{"compound": "Be+Ge co-substituted AlN in the zinc blende structure (cation site fractions: Be 16.7%, Ge 16.7%)", "system": "fully relaxed Al₃₂Be₈Ge₈N₄₈ supercell, one special quasi-random structure", "method": "r2SCAN+rVV10", "mean Bader charge on Al atoms [e]": 2.49, "mean Bader charge on Ge atoms [e]": 2.05, "mean Bader charge on Be atoms [e]": 1.73, "mean Bader charge on N atoms [e]": -2.29}